Relaxed structures from a DFT study of the aqueous equilibrium [Pd(C3H3O4)(H2O)3]⁺ ⇌ [Pd(C3H2O4)(H2O)2] + H2O + H⁺; ligand, in any protonation state: malonate

They can include metastable forms and fragments. Learned potentials proposed many of the starting structures.

A dissolved species (3 C, 9 H, 7 O and 1 Pd atoms, charge +1, singlet), relaxed in B3LYP-D4 in a continuum of water:
20
pbc="F F F"
Pd -1.159 1.346 0.472
O 1.392 -3.455 -1.182
C 2.374 -2.569 -1.236
O 3.451 -2.859 -1.726
C 2.133 -1.193 -0.635
C 0.707 -0.805 -0.295
O 0.541 0.443 -0.067
O -0.195 -1.671 -0.232
H 2.708 -1.154 0.308
H 2.581 -0.436 -1.293
O -2.316 -0.323 0.342
O -2.852 2.412 0.976
O -0.03 3.059 0.632
H 0.583 -3.017 -0.786
H -2.953 -0.257 -0.393
H -1.659 -1.044 0.095
H -3.454 1.909 1.556
H -2.664 3.245 1.447
H 0.921 2.879 0.513
H -0.11 3.488 1.504

A dissolved species (3 C, 7 H, 6 O and 1 Pd atoms, charge +1, singlet), relaxed in B3LYP-D4 in a continuum of water:
17
pbc="F F F"
Pd -1.096 -0.009 0.259
O 0.244 -1.091 -0.785
C 1.452 -0.788 -0.813
O 2.294 -1.519 -1.484
C 2.034 0.413 -0.14
C 1.547 0.686 1.286
O 0.282 0.563 1.558
O 2.352 1.059 2.135
H 1.723 1.281 -0.753
H 3.127 0.363 -0.157
O -2.486 1.103 1.293
O -2.62 -0.644 -0.992
H -3.253 0.575 1.581
H -3.002 0.084 -1.517
H -2.116 1.499 2.103
H -2.324 -1.308 -1.641
H 1.842 -2.264 -1.932

A dissolved species (3 C, 9 H, 7 O and 1 Pd atoms, charge +1, singlet), relaxed in B3LYP-D4 in a continuum of water:
20
pbc="F F F"
Pd 1.073 1.279 -0.758
O -2.732 -1.837 2.101
C -1.927 -2.759 1.599
O -2.168 -3.946 1.746
C -0.686 -2.304 0.849
C -0.506 -0.821 0.585
O 0.485 -0.541 -0.174
O -1.277 0.022 1.097
H -0.641 -2.849 -0.106
H 0.189 -2.649 1.427
O 2.593 0.3 -1.742
O 1.828 3.067 -1.461
O -0.35 2.284 0.289
H 2.924 0.791 -2.516
H -0.898 1.549 0.704
H 1.693 3.8 -0.833
H 2.329 -0.578 -2.072
H 1.389 3.346 -2.286
H -2.375 -0.932 1.861
H -0.941 2.778 -0.309

A dissolved species (3 C, 9 H, 7 O and 1 Pd atoms, charge +1, singlet), relaxed in B3LYP-D4 in a continuum of water:
20
pbc="F F F"
Pd -1.156 1.349 0.471
O 1.384 -3.467 -1.172
C 2.365 -2.581 -1.23
O 3.441 -2.872 -1.725
C 2.127 -1.205 -0.628
C 0.701 -0.812 -0.293
O 0.54 0.437 -0.064
O -0.204 -1.674 -0.232
H 2.697 -1.172 0.318
H 2.582 -0.449 -1.281
O -2.315 -0.321 0.36
O -2.849 2.419 0.968
O -0.024 3.061 0.611
H 0.575 -3.028 -0.778
H -2.961 -0.256 -0.367
H -1.66 -1.042 0.107
H -3.412 1.951 1.612
H -2.659 3.29 1.361
H 0.925 2.88 0.481
H -0.095 3.492 1.483

A dissolved species with 12 outer waters (3 C, 33 H, 19 O and 1 Pd atoms, charge +1, singlet), relaxed in B3LYP-D4 in a continuum of water:
56
pbc="F F F"
Pd -0.103 0.369 0.78
O 3.091 -2.889 -0.501
C 3.222 -2.777 0.812
O 4.239 -2.294 1.288
C 2.064 -3.255 1.664
C 0.87 -2.308 1.597
O 1.165 -1.121 1.201
O -0.259 -2.707 1.923
H 1.734 -4.255 1.348
H 2.39 -3.311 2.712
O -1.762 -0.788 0.989
O -1.3 1.954 0.213
O 1.499 1.642 0.716
H 2.179 -3.238 -0.817
H -2.148 -1.08 0.079
H -1.4 -1.616 1.417
H -1.424 2.533 1.023
H -0.795 2.478 -0.465
H 2.412 1.206 0.737
H 1.419 2.23 1.531
O 0.501 2.894 -1.529
H 0.679 3.793 -1.843
H 1.148 2.714 -0.813
O -3.47 0.919 2.52
H -2.882 0.24 2.127
H -3.941 1.264 1.734
O -4.651 0.059 -2.145
H -4.514 0.77 -1.471
H -4.472 0.483 -2.999
O -1.744 3.032 2.583
H -2.392 2.292 2.73
H -2.247 3.855 2.682
O 3.919 0.661 0.601
H 3.909 0.335 -0.331
H 4.065 -0.148 1.122
O -4.108 1.832 -0.126
H -3.129 1.904 -0.148
H -4.432 2.739 -0.238
O 0.838 -3.688 -1.428
H 0.203 -3.981 -0.756
H 0.391 -2.942 -1.908
O 1.169 0.498 -2.919
H 0.926 1.34 -2.48
H 2.034 0.227 -2.536
O -0.386 -1.669 -2.771
H 0.159 -0.833 -2.81
H -0.531 -1.928 -3.693
O -2.66 -1.604 -1.257
H -1.886 -1.581 -1.87
H -3.351 -1.015 -1.649
O 3.58 -0.453 -1.883
H 4.312 -0.506 -2.517
H 3.471 -1.362 -1.532
O 1.019 3.17 2.806
H 0.037 3.107 2.856
H 1.344 2.806 3.644
